Sc2PBi (P63/mmc) by HSE -> DOS near E_F (about ±0.2 eV) 0.260 states/eV per atom
ordered ZnS0.2Te0.8 (R3m) by DFT-LDA -> calculated lowest direct band-gap energy E_dir 0.445 eV
Al2B3P4As (R3m) by TASK -> directionally averaged hole effective mass (harmonic mean) 0.382 m₀
ordered In0.2Al0.8Sb0.2P0.8 (Cm) by GGA-PBEsol -> average volume per atom 22.9 A^3/atom
L12 VIr3, uniaxial [001] strain of +3% by HSE (remark: without LO-TO splitting) -> highest optical phonon frequency at Γ 197 cm-1
Ca2CdO3 (Immm) by GGA-PBEsol -> static dielectric constant ε_0 16.6
Mg2CuGaTe4 (I-42m) by r²SCAN -> ΔE_f -0.67 eV per atom
Tl3TaS4 (I-43m) by r²SCAN -> ΔE_f -0.82 eV per atom
ordered Mg0.25Hg0.75O (Cmmm) by TASK -> DOS near E_F (about ±0.4 eV) 0.101 states/eV per atom
MnCo (Pm-3m) by GGA-PBEsol -> average volume per atom 11.1 A^3/atom
BeZnS2 (P-4m2), uniaxial [001] strain of +1.5% by LAK -> calculated lowest direct band-gap energy E_dir 4.119 eV
TiSi6C7 (R3m) by GGA-PBEsol -> effective mass of electrons 1.11 m₀
Ti2VMo2 (R-3m) by MACE-MPA-0 (machine-learned potential) -> elastic stiffness c44 50.87 GPa, VRH Poisson's ratio 0.378, longitudinal sound speed in the polycrystalline material 5.447 km s⁻¹, shear sound speed (polycrystalline) 2.409 km s⁻¹, Debye characteristic temperature from elastic data 324.1 K
Bi2O3 (R-3c) by GGA-PBEsol (remark: without LO-TO splitting) -> highest optical phonon frequency at Γ 510 cm-1
C2H6Zn (P21/c), at 2 GPa by rVV10 -> average volume per atom 8.4 A^3/atom
BaGe2 (R-3m) by SCAN -> ΔE_f -0.48 eV per atom